Calculated properties

InNi2Y2 (space group Cmmm) by r2SCAN+rVV10 => bulk modulus B 87 GPa
RuTi3 (space group Immm) by r²SCAN => bulk modulus B 156 GPa
V4CoNiO12 (space group C2) by r2SCAN+U => bulk modulus B 67 GPa
K2LiFeO3 (space group Cmme) by r2SCAN+U => bulk modulus B 61 GPa
Zn9Pd2Ca (space group I4_1/amd) by r²SCAN => bulk modulus B 95 GPa
TiTa6W5 (space group Immm) by r²SCAN => bulk modulus B 238 GPa
Cu6PtPd12 (space group R-3) by r²SCAN => bulk modulus B 182 GPa
Hf2CBi (space group P6_3/mmc) by r²SCAN => bulk modulus B 136 GPa
Ga2Sr3As4 (space group C2/c) by r²SCAN => bulk modulus B 48 GPa
Sr2ScWO6 (space group R-3) by r2SCAN+U => bulk modulus B 166 GPa
YRuSi2 (space group P21/m) by r²SCAN => bulk modulus B 140 GPa
BiCuSr (space group P6_3/mmc) by GGA-PBEsol => bulk modulus B 47 GPa
BaSbSe2F (space group P-1) by r2SCAN+rVV10 => bulk modulus B 27 GPa
pyrite-type PtBi2 (space group Pa-3) by r2SCAN+rVV10 => bulk modulus B 98 GPa
SnBeAg2Se4 (space group I-4) by r²SCAN => bulk modulus B 56 GPa
Ba4Ta2O9 (space group P63/m) by r²SCAN => bulk modulus B 83 GPa